{"formula": "aqueous-phase Si–Br scission of SiH3-Br by the HF2⁻ ion", "case": "3 further explicit waters, etchant at 1 mol/L, associative path", "xc": "PBE0-D3(BJ)/SMD//B3LYP-D4", "remark": "this method missed its lab check; no saddle was found, so a constrained structure stands in for it", "ΔG‡(TS2) with respect to the separated reactants for Si–Br bond scission at 25 °C [kJ mol⁻¹]": -5.9}
{"formula": "gas-phase negative ion formation via e⁻ + GeF(NH2)2 → Ge(NH2)2 + F⁻", "xc": "r²SCAN-D4//ωB97X-D3(BJ)", "remark": "not checked against measurements", "thermochemical onset at 0 K [eV]": 0.15}
{"formula": "amorphous Al2O3 with 7.2×10¹⁴ OH/cm²", "case": "reaction MoCl5 → MoCl4* + Cl* at a full inhibitor layer of hexafluoroacetylacetone (enol) (bound by Hhfac + OH* → C5HO2F6* + H2O; 2.7 per nm²), 1.11 nm² cell, gas at 10 Pa", "xc": "transition-state theory on r²SCAN+rVV10", "remark": "not checked against measurements; a product has no bond to the surface, and might desorb; a surface atom is drawn up, over an unknown barrier; an unconfirmed saddle; one patch of a glass that a learned potential made; other bonds change too; the slab has a lower form; with estimated vibrations", "log10 of the back-reaction rate constant in s⁻¹ at 400 °C": -0.3}
{"formula": "amorphous SiO2 with 4.1×10¹⁴ OH/cm²", "case": "reaction OH* + EtOH → OEt* + H2O (EtOH = ethanol), 1.45 nm² cell, gas at 10 Pa", "xc": "transition-state theory on rev-vdW-DF2//r²SCAN+rVV10", "remark": "this method missed its lab check on sticking probabilities; a higher saddle may lie on the way; one patch of a glass that a learned potential made; the saddle covers only part of the step; the slab has a lower form", "log₁₀ of the net reaction rate per surface site (s⁻¹) at 150 °C, side reactions ignored": -4.6, "log₁₀ of the net reaction rate per surface site (s⁻¹) at 250 °C, side reactions ignored": -3.9, "log₁₀ of the net reaction rate per surface site (s⁻¹) at 350 °C, side reactions ignored": -3.5, "log₁₀ of the net reaction rate per surface site (s⁻¹) at 450 °C, side reactions ignored": -3.1}
{"formula": "amorphous In-Ga-Zn oxide (In:Ga:Zn = 1:1:2)", "case": "In atom (bonded to 6 O; 2.98 Å from the defect) at an O vacancy holding two H (charge +2; as one H on metal and a hydroxyl; the missing O was bonded to 1 In and 3 Zn; nearest metals Zn at 2.0 Å, Zn at 2.0 Å, In at 2.1 Å, Zn at 2.4 Å and Zn at 3.6 Å)", "xc": "r2SCAN", "remark": "such values missed their lab check, which had only other elements; a learned potential made the glass; the sign means little, as η is near 1", "¹¹⁵In quadrupolar coupling constant C_Q [MHz]": -164, "asymmetry ηQ of the quadrupole coupling tensor": 0.98}
{"formula": "initially bare Al(100), after adsorbing 6.3 O per nm²", "case": "reaction H2O(g) → O(surface) + H2(g), 1.27 nm² cell", "xc": "r²SCAN+rVV10", "remark": "this method missed its lab check; a rebuilt layer, which a real surface needn't reach", "average reaction energy from zero to this coverage [eV]": -2.33}
{"formula": "bare (0001) β-Si3N4", "case": "surface Si atom (bonded to 3 N, and to O of the adsorbate; 0.6 Å below the adsorbate-free surface's top heavy atom) beside adsorbed atomic O, coverage 0.67 per nm²", "xc": "HSE06 ΔSCF on r²SCAN+rVV10 geometries", "remark": "its lab check passed, but had no case like this; the surface is metastable, as it has a lower form; a bond of the surface opens", "Si 2p3/2 core-electron binding energy (CEBE) from the adsorbate-free substrate's vacuum level on a scale anchored to one measured line [eV]": 108.32, "ΔEB(Si 2p3/2) relative to the substrate line [eV]": 1.50}
{"formula": "[Ta(C4H5NO4)(OH)3]⁰(aq)", "case": "distorted octahedral, singlet, ligand bound by 1 amine N and 2 carboxyl O; ligand, in any protonation state: L-aspartate", "xc": "B3LYP-D4/C-PCM with no outer waters", "length of the O–H bond to the most positive H atom [Å]": 0.969, "zero-point energy [kJ mol⁻¹]": 366.6, "CN_Ta": 6}
{"formula": "nickel monoaluminide (NiAl)", "sg": "Pm-3m, no. 221", "case": "Co substitutional on Al (Co_{Al})", "xc": "PBEsol on r²SCAN geometries", "remark": "not checked against measurements", "solution energy of Co relative to bulk Co and bulk Al [eV]": 1.78}
{"formula": "hydrogen transfer from adsorbed Si3H8 to the Si-terminated TiSi(210) surface (b < c < a setting) to form adsorbed SiH3SiHSiH3", "xc": "r²SCAN+rVV10//rev-vdW-DF2", "remark": "the same calculation in rev-vdW-DF2 missed its lab check; it probably has a faster way to split", "ETS relative to the gas-phase reactant [eV]": -1.84}
{"formula": "4H-silicon carbide", "case": "C interstitial complexed with a H interstitial defect (C_{i}–H_{i}), 4H polytype, charge -1, on the C site with 4 Si at 1.88 to 1.90 Å", "xc": "r2SCAN", "remark": "such values missed their lab check", "initial-state C 1s BE shift vs. pristine bulk (one atom at 3.2 Å from the defect center, lower-valued of 2 distinct environments there) [eV]": -0.41, "initial-state C 1s core-level shift (CLS, binding-energy scale) from pristine bulk for one atom in the shell 3.2 Å from the defect center, higher in value of the shell's 2 site classes [eV]": -0.25, "defect-induced change in the 1s binding energy of one carbon atom 3.5 Å from the center of the defect (initial-state model, relative to the perfect crystal) [eV]": -0.73}
{"formula": "InAs (F-43m) with Ge on 3.7% of the In sites (6.6×10²⁰ cm⁻³)", "case": "periodic array of neutral dopants, at the undoped r2SCAN+rVV10 lattice, no spin-orbit coupling", "xc": "LAK on r²SCAN geometries", "remark": "not checked against measurements", "computed forbidden energy gap of the dopant-free host [eV]": 0.592}
{"formula": "amorphous In-Ga oxide (In:Ga = 1:1)", "case": "In atom (bonded to 6 O and 1 H; to 6 O without the defect; 2.30 Å from the defect) at interstitial H (charge -1; as H on metal; nearest metals Ga at 1.7 Å, Ga at 2.2 Å, In at 2.3 Å, In at 2.9 Å and Ga at 3.1 Å)", "xc": "r2SCAN", "remark": "such values missed their lab check, which had only other elements; a learned potential made the glass; usually not the lowest form at this charge; includes a lasting rearrangement of the glass", "¹¹⁵In quadrupolar coupling constant C_Q [MHz]": -185, "asymmetry ηQ of the quadrupole coupling tensor": 0.37}
{"formula": "fluorite-type CoSi2", "sg": "Fm-3m", "case": "Li on Co's site", "xc": "PBEsol", "remark": "not checked against measurements", "hydrostatic strain-induced shift in formation energy at ΔV/V = -1.5% [meV]": 57, "hydrostatic strain-induced shift in formation energy at ΔV/V = +1.5% [meV]": -67, "change in defect formation energy at -2% biaxial strain in the (001) plane [meV]": 39, "change in defect formation energy at +2% biaxial strain in the (001) plane [meV]": -106, "formation energy change ΔE_form (uniaxial stress ∥ [100], -1% strain) [meV]": 8, "formation energy change ΔE_form (uniaxial stress ∥ [100], +1% strain) [meV]": -12}
{"formula": "gaseous CF3SO3H", "case": "name: trifluoromethanesulfonic acid", "xc": "binary-encounter-Bethe (BEB) theory on Hartree-Fock orbitals with an ωB97M-V threshold", "remark": "not checked against measurements", "total electron-impact ionization cross section at 15 eV [Å²]": 0.135, "total electron-impact ionization cross section at 20 eV [Å²]": 1.00, "total electron-impact ionization cross section at 30 eV [Å²]": 3.88, "total electron-impact ionization cross section at 50 eV [Å²]": 7.48, "total electron-impact ionization cross section at 70 eV [Å²]": 9.10, "total electron-impact ionization cross section at 100 eV [Å²]": 9.89}
{"formula": "H-covered Si(110)", "case": "reaction PH3(g) + H* → PH2* + H2(g) (exchange with a surface group; the two bonds swap partners) at a surface Si atom, 1.25 nm² cell", "xc": "RPBE//r²SCAN+rVV10", "remark": "not checked against measurements", "activation barrier relative to the adsorbed state [eV]": 2.33, "saddle-point energy relative to the separated reactants [eV]": 2.41, "reverse barrier height with respect to the products in their adsorbed state [eV]": 2.25, "effective energy barrier including the desorption step (largest climb from any state to any later state) [eV]": 2.41}
{"formula": "pristine Ru(0001)", "case": "full inhibitor layer of 1,2,4-triazole (bound by triazole → C2H3N3*), 1.57 nm² cell, 3.8 molecules per nm²", "xc": "r²SCAN+rVV10", "mean N-Ru bond length to the surface [Å]": 2.10, "mean C-Ru bond length to the surface [Å]": 2.34, "average Bader charge on each molecule's largest adsorbed fragment [e]": -0.94, "change in the cell's dipole moment from the uninhibited surface (positive if its positive end points outward) [e Å]": 1.77}
{"formula": "CHC on Si/Ti-terminated Ti5Si3(0001)", "xc": "optB88-vdW//rev-vdW-DF2", "remark": "the same calculation in rev-vdW-DF2 missed its lab check; the program warned about an electronic state", "formation energy relative to CH4(g) and H2(g) [eV]": 0.90}
{"formula": "splitting of CH3C(C)(CH3)NH2* into co-products CH3C(C)CH3* and NH2* on the (111) face of iridium", "xc": "non-spin-polarized r²SCAN+rVV10//rev-vdW-DF2", "remark": "the same calculation in rev-vdW-DF2 missed its lab check; these minima needn't be the lowest", "forward activation energy from the local minimum immediately preceding the transition state [eV]": 0.951, "ETS − E(local minimum just after the TS) [eV]": 0.666}
{"formula": "gas-phase dissociative ionization e⁻ + GaCl2(NEtMe) → GaCl2 + NEtMe⁺ (rearranged) + 2 e⁻", "xc": "B2GP-PLYP-D3(BJ)//ωB97X-D3(BJ)", "remark": "not checked against measurements", "thermochemical onset at 0 K [eV]": 8.40}
{"formula": "reaction 3 RhCl(PF3)2(g) + 11 SiH3Cl(g) → Rh3Si4(s) + 6 PF3(g) + 7 SiCl2(g) + 33/2 H2(g)", "xc": "CCSD(T) with measured sublimation enthalpies and rev-vdW-DF2's formation energy of the solid", "ΔH_298K for the reaction [eV]": 1.12}
{"formula": "the gas-phase ion-pair formation e⁻ + SiH3(OCH2CF3) → SiH2(OCH2CF3)⁺ (rearranged) + H⁻ + e⁻", "xc": "ωB97M-V//ωB97X-D3(BJ)", "remark": "not checked against measurements", "thermochemical onset at 0 K [eV]": 9.56}
{"formula": "Ga(NH2)2 → Ga(NH2) + NH2 (gas phase)", "xc": "r²SCAN-D4//ωB97X-D3(BJ)", "remark": "not checked against measurements", "bond cleavage energy at 0 K [eV]": 1.67}
{"formula": "LiRuGa2", "sg": "Fm-3m, no. 225", "case": "r2SCAN structure", "xc": "r²SCAN with spin–orbit coupling", "ρ₀ × λ, isotropic constant electron mean free path [×10⁻¹⁶ Ω m²]": 8.84}
{"formula": "supported Ag_5 cluster on bare MgO(100)", "case": "unreacted with the surface", "xc": "PBEsol", "remark": "the same calculation in r2SCAN+rVV10 missed its lab check", "energy of the heaped or upright form less the flat-lying form [eV]": -0.07}
{"formula": "the reaction CH* → C* + H* on Hf/N-terminated HfN(100)", "xc": "r²SCAN+rVV10//rev-vdW-DF2", "remark": "the same calculation in rev-vdW-DF2 missed its lab check; the program warned about an electronic state", "intrinsic activation energy of the surface step, from the adsorbed reactant [eV]": 1.26}
{"formula": "solute Si(NH2)2(OH)-NHSiH3 in liquid H2O", "case": "before any attack on the bond shown by the dash", "xc": "ωB97M-V/SMD//B3LYP-D4", "Si(central)–N(leaving) Wiberg index": 0.75, "partial charge on the central Si from IAO population analysis [e]": 1.80, "charge of the departing N atom in the intrinsic atomic orbital basis [e]": -1.21, "E_HOMO [eV]": -9.376, "lowest unoccupied molecular orbital (LUMO) energy (state may be diffuse) [eV]": 0.776}
{"formula": "1T-HfSe2 monolayer, free-standing, with one top-side Se point vacancy and one Cr atom", "xc": "RPBE on r²SCAN+rVV10 geometries", "remark": "the same calculation in r2SCAN+rVV10 missed its lab check; may not be converged", "ETS − E_free atom for penetration through the sheet [eV]": -0.46, "saddle-point energy for permeation through the sheet, relative to an adatom on the pristine sheet [eV]": 1.43}
{"formula": "C2F5Cl⁺ → CF3⁺ + CF2Cl (gas phase)", "case": "parent molecule: chloropentafluoroethane", "xc": "ωB97M-V//ωB97X-D3(BJ)", "remark": "not checked against measurements", "E_diss at 0 K [eV]": 1.07}
{"formula": "single gas-phase pair of neutral Y and Ir atoms", "case": "lowest electronic state found, positive if the Ir end is positive", "xc": "scalar-relativistic r²SCAN", "dipole moment μ at an interatomic distance of 0.35 Å [D]": -1.75, "dipole moment μ at an interatomic distance of 0.4 Å [D]": -3.26, "dipole moment μ at an interatomic distance of 0.45 Å [D]": -3.05, "dipole moment μ at an interatomic distance of 0.5 Å [D]": -1.20, "dipole moment μ at an interatomic distance of 0.6 Å [D]": -3.16, "dipole moment μ at an interatomic distance of 0.7 Å [D]": -4.93}
{"formula": "nitrogen ingress at the (110) face of tungsten", "case": "the most weakly bound atom of an adsorbed layer of 5.3 N atoms/nm² (3 per cell), with the others left on the surface, from its most stable site on the surface to that up to 2.15 Å deep", "xc": "rev-vdW-DF2", "remark": "not checked against measurements", "energy barrier for the entire pathway, neglecting zero-point vibrational energy [eV]": 2.67, "ΔE_ZPE (transition state minus initial state) [eV]": 0, "attempt frequency at 300 °C [s⁻¹]": 2.1e+12}
{"formula": "the gas-phase reaction MoO2(acac)2 → MoO2(acac) + acac", "case": "acac: acetylacetonate", "xc": "CCSD(T)//PBE0-D3(BJ)", "remark": "not checked against measurements", "ΔrH(298 K) [kJ mol⁻¹]": 319.5}